First-principles data

* amorphous HfO2 bearing F, in a rearranged configuration, recoil ejection of F from the surface, 1.19 nm² slab at 0 K, outermost F launched along the outward normal, 1 bond to substrate Hf: RPBE on r2SCAN geometries (remark: not checked against measurements; a learned potential made the glass) energy required to fully detach neutral F without re-optimisation of any atomic positions 7.03 eV
* (2×1)-reconstructed Si(100) surface with one H per dimer atom, of which 5.1 per nm² are then replaced with Br, recoil ejection of SiBr from the surface, entire SiBr fragment knocked perpendicularly away from the surface, initially held by 3 Si–Si bonds with its Si atom 2.08 Å lower than the highest atom, lateral cell area 1.18 nm², 0 K: RPBE on r2SCAN geometries (remark: the same calculation in r2SCAN missed its lab check on differences between elements' cohesive energies) frozen-fragment dissociation energy for loss of neutral SiBr 5.35 eV